First-principles data

With r2SCAN meta-GGA, we obtain for Ag2SiSeTe2 (space group Cmc21, No. 36) an electron effective mass of 0.13 electron masses.